Zr2Ru5AlSi2 (space group P4/mbm) was studied in r2SCAN meta-GGA, where its mean interband ε2 from 800 to 2500 nm equals 14. Within r2SCAN meta-GGA, orthorhombic Zr5In2Si2 (space group Cmce, #64) is found to have a mean interband ε2 from 800 to 2500 nm of 33. orthorhombic UMnAl2 (space group Cmcm, #63) was studied in r2SCAN meta-GGA, where its mean interband ε2 from 800 to 2500 nm equals 26. Within r2SCAN meta-GGA, trigonal Co2RuIr2 (space group P-3m1, #164) is found to have a mean interband ε2 from 800 to 2500 nm of 83. trigonal Ca2PdAl6 (space group P-3m1, #164) was studied in r2SCAN meta-GGA, where its mean interband ε2 from 800 to 2500 nm equals 46. Y2PdSi3 (space group P6/mmm) was studied in r2SCAN meta-GGA, where its mean interband ε2 from 800 to 2500 nm equals 15. Within r2SCAN meta-GGA, tetragonal Ni2CuAgN (space group P4/mmm, #123) is found to have a mean interband ε2 from 800 to 2500 nm of 23. Within r2SCAN meta-GGA, orthorhombic CaYAuSi3 (space group Fmmm, #69) is found to have a mean interband ε2 from 800 to 2500 nm of 12. orthorhombic RhIrO4 (space group Cmmm, #65) was studied in r2SCAN meta-GGA, where its mean interband ε2 from 800 to 2500 nm equals 13. monoclinic Cu2CoTe3 (space group C2/m, #12) was studied in r2SCAN meta-GGA, where its mean interband ε2 from 800 to 2500 nm equals 24. Ca3Pd2Au7 (space group R-3m) was studied in r2SCAN meta-GGA, where its mean interband ε2 from 800 to 2500 nm equals 36. Within r2SCAN+rVV10, BiSc5Te4 (space group Immm) is found to have a mean interband ε2 from 800 to 2500 nm of 5.6. orthorhombic Mg2CuN (space group Cmcm, #63) was studied in r2SCAN meta-GGA, where its mean interband ε2 from 800 to 2500 nm equals 15. Within r2SCAN+rVV10, monoclinic Ba2Pd2Bi (space group C2/c, #15) is found to have a mean interband ε2 from 800 to 2500 nm of 18. orthorhombic CaCo2GeC (space group Cmcm, #63) was studied in r2SCAN meta-GGA, where its mean interband ε2 from 800 to 2500 nm equals 24. Within r2SCAN meta-GGA, hexagonal SmZn5 (space group P6/mmm, #191) is found to have a mean interband ε2 from 800 to 2500 nm of 26. Within r2SCAN meta-GGA, monoclinic Sc3Mg2Ga4 (space group C2/m, #12) is found to have a mean interband ε2 from 800 to 2500 nm of 36. Within r2SCAN meta-GGA, tetragonal LaMg2SnN (space group P4/mmm, #123) is found to have a mean interband ε2 from 800 to 2500 nm of 12. La3Rh4Al2 (space group C2/m) was studied in r2SCAN meta-GGA, where its mean interband ε2 from 800 to 2500 nm equals 37. Within r2SCAN meta-GGA, tetragonal Sc4ZrGa5 (space group P4/mmm, #123) is found to have a mean interband ε2 from 800 to 2500 nm of 27. tetragonal TiMo5Si2 (space group P-4m2, #115) was studied in r2SCAN meta-GGA, where its mean interband ε2 from 800 to 2500 nm equals 44. Within r2SCAN meta-GGA, tetragonal W2CuAl5 (space group P4/mmm, #123) is found to have a mean interband ε2 from 800 to 2500 nm of 8.7. tetragonal La2MgNi3P4 (space group P-4m2, #115) was studied in r2SCAN meta-GGA, where its mean interband ε2 from 800 to 2500 nm equals 23. Zr3PtAu2Al3 (space group P-62m) was studied in r2SCAN meta-GGA, where its mean interband ε2 from 800 to 2500 nm equals 33. Zr3IrAu2Al3 (space group P-62m) was studied in r2SCAN meta-GGA, where its mean interband ε2 from 800 to 2500 nm equals 31. tetragonal Fe2NbAl (space group P4/mmm, #123) was studied in r2SCAN meta-GGA, where its mean interband ε2 from 800 to 2500 nm equals 38. Within r2SCAN meta-GGA, hexagonal Nb5CuSn3 (space group P6_3/mcm, #193) is found to have a mean interband ε2 from 800 to 2500 nm of 41. Within r2SCAN meta-GGA, orthorhombic SrCaCuGe3 (space group Fmmm, #69) is found to have a mean interband ε2 from 800 to 2500 nm of 14. Within r2SCAN meta-GGA, tetragonal CaRh2As2 (space group I4/mmm, #139) is found to have a mean interband ε2 from 800 to 2500 nm of 31. Within r2SCAN+rVV10, monoclinic Ba6Se3SCl2 (space group C2/m, #12) is found to have a mean interband ε2 from 800 to 2500 nm of 0.27. Within r2SCAN meta-GGA, tetragonal Hf2Ga (space group I4/mcm, #140) is found to have a mean interband ε2 from 800 to 2500 nm of 25. hexagonal Mn4InGeC2 (space group P-6m2, #187) was studied in r2SCAN meta-GGA, where its mean interband ε2 from 800 to 2500 nm equals 31.